According to HSE06+D3, Ge2H4O2SSe (space group Pc) has a Ge-site bond length averaged over the 2 nearest neighbours of 1.515 Å. At the r²SCAN+rVV10 level, Ge2H7NS (space group Cc) shows a Ge-site bond length averaged over the 2 nearest neighbours of 1.529 Å. At the HSE06+D3 level, Ge2H8N2 (space group P2_1/c) shows a Ge-site bond length averaged over the 2 nearest neighbours of 1.530 Å.